Computed values

[r²SCAN+D4] Cs2ThI6 (P-3m1, trigonal): E_f = -1.9 eV/atom
[DFT-r2SCAN] FeIrRh3 (Cm, monoclinic) (remark: not the ground state): atomic volume = 14 A^3/atom
[vdW-DF3-opt2] Y4O (Pm-3m, cubic): B0 = 66 GPa
[MACE-MPA-0 (machine-learned potential)] HfO2 (Pa-3): lowest Γ-point phonon frequency excluding acoustic modes (imaginary reported as negative) = -126.5 1/cm
[DFT-r2SCAN] Ga3AlN2Sb2 (Cm): atomic volume = 20 A^3/atom
[HSE12s+SOC] Au3CuAg2 (C2/m), -1.5% uniaxial strain along [010]: atomic volume = 17 A^3/atom
[DFT-r2SCAN] MgTaIr2 (P4/mmm, tetragonal): E_f = -0.6 eV/atom
[DFT (LDA)] PtMoTe4 (P-6m2, hexagonal): atomic volume = 24 A^3/atom
[DFT-HSE06] SrMgZn2H4F4 (Cmmm, orthorhombic) (remark: doubtful: the cell and its end members may not have kept one structure): ΔH_mix relative to SrMgZn2F8 (Cmmm) and SrMgZn2H8 (Cmmm) = -9.360 meV/atom
[PBE0] CaCdSe2 (R-3m, rhombohedral): theoretical smallest direct gap = 3.231 eV
[DFT-r2SCAN] CdZnGe2Bi4 (I-4, tetragonal), under biaxial strain of -1.5% in the (001) plane: lowest Γ-point phonon frequency excluding acoustic modes (imaginary reported as negative) = 22.45 1/cm
[r²SCAN+rVV10+SOC] B4NP2As (Pmm2, orthorhombic): E_f = -0.2 eV/atom